First-principles data

Compound  Space group  Case  Theory  Result
Rh2Co7Ni  P3m1  at 20 GPa  PBEsol  DOS near EF (about ±0.2 eV) 1.133 states/eV per atom; degree of spin polarisation around EF -9.51 %; largest local magnetic moment (spin contribution) 1.595 μ_B
Cd2Hg8Se3STe6  Pm  -  r2SCAN  formation energy -0.3 eV atom⁻¹